* Pb2SeTe [R-3m, no. 166], neutral antisite tellurium on the lead sublattice (Te_Pb) (next to 3 Se and 3 Te), 32 atoms per supercell: DFT-PBE average outward movement of the atoms coordinating the defect site -0.032 Å, max. displacement of host atoms 0.312 Å
* Ge4SSe3 [Pm], neutral Ge vacancy (site 4 of 4), 32-atom cell: rVV10 average outward movement of the atoms coordinating the defect site 0.049 Å, max. displacement of host atoms 0.244 Å
* Ga3AlN4 [P3m1, no. 156], neutral vacancy on the nitrogen sublattice (V_N) (site 3 of 4), 32 atoms per supercell: DFT-PBE average outward movement of the atoms coordinating the defect site -0.021 Å, max. displacement of host atoms 0.162 Å
* GaAl3O6 [R3, no. 146], neutral vacancy on the aluminum sublattice (V_Al) (site 3 of 3), 40 atoms per supercell: DFT-PBEsol average outward movement of the atoms coordinating the defect site 0.165 Å, max. displacement of host atoms 0.305 Å
* GaAl7As8 [C2/m, no. 12], neutral vacancy on the aluminum sublattice (V_Al) (site 4 of 4), 32 atoms per supercell: DFT-PBEsol average outward movement of the atoms coordinating the defect site 0.026 Å, max. displacement of host atoms 0.212 Å
* ScGa3O6 [Cm], neutral Ga vacancy (site 2 of 3), 30-atom cell: DFT-PBEsol average outward movement of the atoms coordinating the defect site 0.199 Å, max. displacement of host atoms 0.331 Å
* GaAlAsSb [R3m, no. 160], neutral antisite aluminum on the arsenic sublattice (Al_As), 28 atoms per supercell: DFT-PBE average outward movement of the atoms coordinating the defect site 0.013 Å, max. displacement of host atoms 0.090 Å
* Ag2GaAlS4 [I-4, no. 82], neutral vacancy on the sulfur sublattice (V_S), 32 atoms per supercell: DFT-PBEsol average outward movement of the atoms coordinating the defect site -0.617 Å, max. displacement of host atoms 1.078 Å
* C15 NbCr2 [Fd-3m, no. 227], neutral vacancy on the chromium sublattice (V_Cr), 24 atoms per supercell: DFT-PBE average outward movement of the atoms coordinating the defect site -0.076 Å, max. displacement of host atoms 0.076 Å
* Sc2InN3 [I4/mmm], neutral In vacancy, 30-atom cell: DFT (r2SCAN) average outward movement of the atoms coordinating the defect site 0.139 Å, max. displacement of host atoms 0.165 Å
* TaRuSb [F-43m, no. 216], neutral vacancy on the antimony sublattice (V_Sb), 24 atoms per supercell: DFT-PBEsol average outward movement of the atoms coordinating the defect site -0.005 Å, max. displacement of host atoms 0.022 Å
* Ni6GeSi [P4/mmm, no. 123], neutral antisite nickel on the germanium sublattice (Ni_Ge), 32 atoms per supercell: DFT-PBEsol average outward movement of the atoms coordinating the defect site -0.011 Å, max. displacement of host atoms 0.024 Å
* TiSi3O8 [C2/m], neutral O vacancy (site 2 of 3), 36-atom cell: DFT-PBE average outward movement of the atoms coordinating the defect site -0.025 Å, max. displacement of host atoms 0.070 Å
* TaWSSe3 [P3m1, no. 156], neutral vacancy on the tantalum sublattice (V_Ta), 24 atoms per supercell: PBE+D3(BJ) average outward movement of the atoms coordinating the defect site -0.004 Å, max. displacement of host atoms 0.081 Å
* MnRh2O4 [Fd-3m, no. 227], neutral vacancy on the rhodium sublattice (V_Rh), 28 atoms per supercell: DFT-PBEsol average outward movement of the atoms coordinating the defect site 0.193 Å, max. displacement of host atoms 0.237 Å
* In3P2As [C222, no. 21], neutral vacancy on the phosphorus sublattice (V_P) (site 1 of 3), 24 atoms per supercell: DFT-PBE average outward movement of the atoms coordinating the defect site -0.132 Å, max. displacement of host atoms 0.475 Å
* ScInCS [P3m1], neutral C vacancy, 36-atom cell: DFT-PBEsol average outward movement of the atoms coordinating the defect site -0.051 Å, max. displacement of host atoms 0.288 Å
* WMoSe3Te [P3m1, no. 156], neutral antisite molybdenum on the tungsten sublattice (Mo_W) (next to 3 Se and 3 Te), 36 atoms per supercell: rev-vdW-DF2 average outward movement of the atoms coordinating the defect site -0.005 Å, max. displacement of host atoms 0.006 Å
* rhombohedral B4C [R-3m, no. 166], neutral vacancy on the boron sublattice (V_B) (next to 5 B and 1 C), 60 atoms per supercell: DFT (r2SCAN) average outward movement of the atoms coordinating the defect site 0.075 Å, max. displacement of host atoms 0.248 Å
* VTaNbC3 [P3m1, no. 156], neutral antisite vanadium on the niobium sublattice, 24 atoms per supercell: DFT (r2SCAN) average outward movement of the atoms coordinating the defect site -0.045 Å, max. displacement of host atoms 0.123 Å
* HfZrSe3Te [P3m1, no. 156], neutral vacancy on the hafnium sublattice (V_Hf), 24 atoms per supercell: r²SCAN+D3(BJ) average outward movement of the atoms coordinating the defect site 0.115 Å, max. displacement of host atoms 0.445 Å
* Mo2Se3Te [P3m1, no. 156], neutral vacancy on the molybdenum sublattice (V_Mo) (next to 3 Se and 3 Te), 24 atoms per supercell: r²SCAN+D3(BJ) average outward movement of the atoms coordinating the defect site -0.063 Å, max. displacement of host atoms 0.112 Å
* WMoO6 [P4mm, no. 99], neutral vacancy on the oxygen sublattice (V_O) (next to 1 Mo), 32 atoms per supercell: DFT-PBEsol average outward movement of the atoms coordinating the defect site 0.451 Å, max. displacement of host atoms 0.451 Å
* Ni2Al5 [C2/m, no. 12], neutral vacancy on the aluminum sublattice (V_Al) (next to 10 Al and 2 Ni), 28 atoms per supercell: DFT-PBEsol average outward movement of the atoms coordinating the defect site -0.079 Å, max. displacement of host atoms 0.231 Å
* CsCl-type AlIr, neutral antisite iridium on the aluminum sublattice (Ir_Al), 32 atoms per supercell: DFT-PBE average outward movement of the atoms coordinating the defect site 0.053 Å, max. displacement of host atoms 0.053 Å
* NdB6 [Pm-3m, no. 221], neutral vacancy on the boron sublattice (V_B), 28 atoms per supercell: DFT-PBEsol average outward movement of the atoms coordinating the defect site -0.026 Å, max. displacement of host atoms 0.065 Å
* Zr2TiPtSi4 [Pm, no. 6], neutral antisite platinum on the silicon sublattice (Pt_Si) (next to 2 Pt, 3 Si, 1 Ti and 4 Zr), 32 atoms per supercell: DFT (r2SCAN) average outward movement of the atoms coordinating the defect site 0.049 Å, max. displacement of host atoms 0.198 Å
* Ga5P3AsSb [Cm, no. 8], neutral vacancy on the phosphorus sublattice (V_P) (site 3 of 3), 30 atoms per supercell: DFT (r2SCAN) average outward movement of the atoms coordinating the defect site -0.190 Å, max. displacement of host atoms 0.579 Å
* CdZnO2 [P3m1, no. 156], neutral antisite cadmium on the zinc sublattice (Cd_Zn) (site 2 of 3), 36 atoms per supercell: DFT-PBEsol average outward movement of the atoms coordinating the defect site 0.186 Å, max. displacement of host atoms 0.224 Å
* WMo3Te8 [Imm2, no. 44], neutral vacancy on the tellurium sublattice (V_Te) (site 3 of 4), 24 atoms per supercell: rVV10 average outward movement of the atoms coordinating the defect site -0.084 Å, max. displacement of host atoms 0.100 Å
* NbWS4 [R3m, no. 160], neutral antisite sulfur on the tungsten sublattice (S_W), 24 atoms per supercell: PBE+D3(BJ) average outward movement of the atoms coordinating the defect site 0.057 Å, max. displacement of host atoms 0.129 Å
* alpha-cristobalite SiO2 [P41212], neutral Si vacancy, 24-atom cell: DFT-PBE average outward movement of the atoms coordinating the defect site -0.160 Å, max. displacement of host atoms 0.520 Å